DFT results

When an O atom (of a hydroxyl; neighbours Ga at 1.89 Å (which has 4 O), Zn at 2.00 Å (4 O), In at 2.48 Å (6 O); H at 1.017 Å; 1.02 Å from the defect) at interstitial H (charge +1; as a hydroxyl; nearest metals Zn at 2.4 Å, In at 2.6 Å, Ga at 2.6 Å, In at 2.8 Å and In at 2.9 Å) in a-InGaZnO4 (cooling rate 270 K/ps) (1 eV smearing, energy calibration from the experimental ZnO peak position) is calculated with r²SCAN with a full core hole (remark: such values missed their lab check; a learned potential made the glass), the O K-edge onset energy (σ = 0.25 Mb) is 533.83 eV, the absorption-weighted mean photon energy ⟨E⟩ at the O K edge from 528 to 548 eV is 539.81 eV, the X-ray absorption peak energy Ep (O K edge, 1st of 2 peaks) is 537.3 eV and the E_peak (O K-edge XAS, 2nd of 2 peaks) is 540.0 eV.